First-principles data

We ran HSE06 on a Ge_{La}-Ge_{La} pair in hexagonal lanthana (charge +1, spin 1/2, about C1 symmetry, nucleus: La with 7 O at 2.31 to 3.03 Å, 4.89 Å from the atom with the most spin) (remark: this charge is never the stable one; the isotropic part lacks core polarization) and found that its principal ¹³⁹La hyperfine value (smallest in size) is 10.6 MHz, its principal ¹³⁹La hyperfine value (middle in size) is 10.7 MHz and its principal ¹³⁹La hyperfine value (largest in size) is 17.8 MHz.